Simulation summary

compound, symmetry, case, method, remark, result
Cr-Co compound CrCo2, Cmcm, "(001) surface plane, 3.9 Å film", DFT-r2SCAN, doubtful, magnetic moment per atom 0.04 μB/atom
MgCd2SSe2, Cmc21, "(010) surface, 3.6 Å film", PBEsol+D3, -, ionisation energy 5.91 eV